DFT-r2SCAN gives CaPb2Ti3O9 in Cmmm (at 4.5 GPa) a harmonic average of the effective mass of holes over crystal directions of 0.631 m₀.
TASK gives cubic Pb₂ScTaO₆ (remark: doubtful) a harmonic average of the effective mass of holes over crystal directions of 0.796 m₀.
r²SCAN+D3(BJ) predicts that C2H4N2S2 in P21/c (at 4 GPa) has a harmonic average of the effective mass of holes over crystal directions of 2.372 m₀.
LAK gives CO₂ phase I (at a pressure of 3 GPa) a harmonic average of the effective mass of holes over crystal directions of 3.635 m₀.
optB88-vdW predicts that C10H14O4Pt in P-1 (+1% biaxial strain in the (001) plane) (remark: doubtful) has a harmonic average of the effective mass of holes over crystal directions of 2.480 m₀.
mBEEF gives tetragonal Al₂Te₃ in I4₁md, No. 109 a harmonic average of the effective mass of holes over crystal directions of 0.536 m₀.
DFT-PBEsol gives In2Al3As3P2 in Imm2 a harmonic average of the effective mass of holes over crystal directions of 0.203 m₀.
WC predicts that cubic Kr in Im3̄m, No. 229 (remark: doubtful) has a harmonic average of the effective mass of holes over crystal directions of 2.996 m₀.
rev-vdW-DF2 predicts that α-As2Te3 in C2/m (+3% uniaxial strain along [001], other dimensions held) has a harmonic average of the effective mass of holes over crystal directions of 0.151 m₀, a strain energy per atom of 3.474 meV per atom and a tension-positive uniaxial stress of 1.284 GPa. Experimentally, unstrained As2Te3 (C2/m) has a hole mass of 0.5 m_e.
DFT-PBEsol gives orthorhombic SnZn₃S₂Se₂ in Cmm2, No. 35 (remark: doubtful: the gap is so narrow that the bands may be inverted) a harmonic average of the effective mass of holes over crystal directions of 0.628 m₀.
DFT-PBEsol gives orthorhombic TiSiO₄ in Cmmm, No. 65 a harmonic average of the effective mass of holes over crystal directions of 1.778 m₀, a G_H of 149.7 GPa, an isotropic Young's modulus in the Voigt–Reuss–Hill (VRH) scheme of 375.9 GPa, an isotropic Poisson ratio (VRH) of 0.256 and a speed of sound (longitudinal, polycrystalline) of 10.36 km s⁻¹.
DFT-r2SCAN gives triclinic ordered In₀.₂₅Ga₀.₇₅P₀.₂₅As₀.₅Sb₀.₂₅ in P1, No. 1 a harmonic average of the effective mass of holes over crystal directions of 0.098 m₀.